orthorhombic Ag$_2$GeS$_3$ (010) on trigonal BaZnO$_2$ (10$\bar{1}$0) | r2SCAN+rVV10 | work of separation 1.17 J/m² | shortest distance across 1.77 Å | interface dipole 1.27 eV
P21/m V2O5(001) on P63/mmc Zr2N2S(0001) | r2SCAN+rVV10 | work of separation 0.691 J/m² | shortest distance across 2.20 Å | interface dipole 1.74 eV
η′-Cu$_6$Sn$_5$ (110) on orthorhombic Ru$_4$Si$_3$ (001) | r2SCAN+rVV10 | work of separation 3.07 J/m² | shortest distance across 2.40 Å | contact potential -0.235 eV
F-43m CdSe(110) on Cmcm CaPtO3(110) | r2SCAN+rVV10 | work of separation 1.08 J/m² | shortest distance across 2.12 Å | interface dipole -0.506 eV
fcc Ag (111) on hexagonal Hf (10$\bar{1}$1), coincidence cell 2 | r2SCAN+rVV10 | work of separation 2.96 J/m² | shortest distance across 2.71 Å | contact potential 0.675 eV
tetragonal Ta$_5$Ge$_3$ (211) on tetragonal BaWO$_4$ (101) | r2SCAN+rVV10 (remark: this method failed a lab check: work of separation) | work of separation 1.11 J/m²
cubic YMg (110) on hexagonal Ti (10$\bar{1}$1) | r2SCAN+rVV10 | work of separation 2.91 J/m² | shortest distance across 2.90 Å | contact potential -0.254 eV
hexagonal Ti$_3$Se$_4$ (11$\bar{2}$0) on cubic YZn (100), coincidence cell 3 | r2SCAN+rVV10 | work of separation 1.90 J/m² | shortest distance across 2.74 Å | contact potential 1.28 eV
cubic FeSi (110) on cubic BP (110) | r2SCAN+rVV10 | work of separation 3.04 J/m² | shortest distance across 1.99 Å | interface dipole 0.0166 eV
wolframite InNbO$_4$ (010) on tetragonal CuInSe$_2$ (101), coincidence cell 2 | r2SCAN+rVV10 | work of separation 0.624 J/m² | shortest distance across 1.97 Å | interface dipole 0.0663 eV
orthorhombic TiSi (210) on hexagonal ZnO (10$\bar{1}$0) | r2SCAN+rVV10 (remark: this method failed a lab check: work of separation) | work of separation 1.85 J/m²
orthorhombic CsS (011) on rutile CoF$_2$ (100) | r2SCAN+rVV10 | work of separation 0.277 J/m² | shortest distance across 2.91 Å | interface dipole -2.02 eV
P63/mmc C(0001) on Fm-3m HoTe(100) | r2SCAN+rVV10 | work of separation 0.580 J/m² | shortest distance across 2.52 Å | contact potential 1.02 eV
tetragonal KrF$_2$ (112) on hexagonal WSe$_2$ (0001) | r2SCAN+rVV10 | work of separation 0.187 J/m² | shortest distance across 2.88 Å | interface dipole 1.00 eV
anti-ThCr2Si2-type Gd$_2$BiO$_2$ (001) on Chevrel-phase Mo$_3$Te$_4$ (11$\bar{2}$0) | r2SCAN+rVV10 | work of separation 2.03 J/m² | shortest distance across 3.06 Å | contact potential -1.25 eV
orthorhombic SrZnO$_2$ (001) on aragonite-type LaBO$_3$ (011) | r2SCAN+rVV10 | work of separation 1.21 J/m² | shortest distance across 2.26 Å | interface dipole 1.94 eV